compound; case; method; remark; result
cyclo[CCCH2CH2CCHCH2CH]* + * → cyclo[CCCH2CH2CCCH2CH]* + H* over Ru(0001); -; rev-vdW-DF2; not checked against measurements; reaction energy for separately adsorbed reactants and products -0.38 eV
clean (110) facet of Mo; "reaction MoO2Cl2 → MoO2Cl* + Cl* at a full inhibitor layer of 1-hexyne (bound by BuCCH → C6H9* + ½ H2; 5.9 per nm²), 1.54 nm² supercell"; optB88-vdW//r²SCAN+rVV10; "not checked against measurements; the inhibitors move aside, over an unknown barrier"; reaction energy with the products still adsorbed, referenced to the separated reactants 0.19 eV